First-principles data

compound & symmetry & system & theory & remark & result \\
\hline
orthorhombic Rb2Au3Tl & Pmma, no. 51 & structure optimized with r2SCAN, axes chosen so that c > b > a & HSE06 + Boltzmann transport with a constant mean free path & the same calculation in r2SCAN missed its lab check; the mean Hall coefficient's sign depends on the scattering that is assumed; so anisotropic that a polycrystal's value can lie far from the mean & low-field Hall coefficient R0 for H ∥ a at T = 295 K -90.4 ×10⁻¹⁰ m³/C; low-field ordinary Hall constant at 295 K for a field applied along the b direction (positive if hole-like) 48.9 ×10⁻¹⁰ m³/C; ordinary weak-field Hall coefficient at 295 K with the field along the c axis (negative for electron-like carriers) 22.6 ×10⁻¹⁰ m³/C; direction-averaged ordinary low-field Hall coefficient RH at 295 K (negative for electrons) -6.29 ×10⁻¹⁰ m³/C \\
amorphous WO3 with 4.1 OH per nm² (a model of tungsten's native oxide) & - & reaction [C4H12NSi]H* + MoO2Cl2 → [C4H12NSi]MoO2Cl* + HCl at a full inhibitor layer of bis(dimethylamino)dimethylsilane (bound by SiMe2(NMe2)2 + 2 H* → SiC4H13N* + C2H7N; 2.0 per nm²), 1.46 nm² cell, gas at 10 Pa & transition-state theory on ωB97M-V//r²SCAN+rVV10 & not checked against measurements; a product has no bond to the surface, and might desorb; one patch of a glass that a learned potential made; other bonds change too; the reference layer relaxed to a lower form; with estimated vibrations & EA (Arrhenius) for volatile product desorption at 400 °C 0.32 eV; log10 of the desorption rate constant of the gaseous product in s⁻¹ at 400 °C 13.1 \\
low-density amorphous InGaZnO4 (5.24 g/cm³) & - & Zn atom (bonded to 4 O at 1.90 to 2.23 Å), sample 4, generated by quenching, no defect introduced & HSE06 on r²SCAN geometries & such values missed their lab check; a learned potential made the glass & ⁶⁷Zn quadrupole coupling constant (C_Q) 35.0 MHz \\
InMe3 adsorbed on bare TiN(111), ending in Ti & - & coverage 1.08 per nm², reacted: split into InCH3 (on Ti) and 2 × CH3 (on Ti), 2 In-C bonds opened & r²SCAN+rVV10 & this method missed its lab check; may include a change of the slab's magnetic state; the slab's magnetism is unchecked; the slab's magnetism is probably much exaggerated & E_ads for reactive adsorption from the gas phase (negative if exothermic) -5.91 eV \\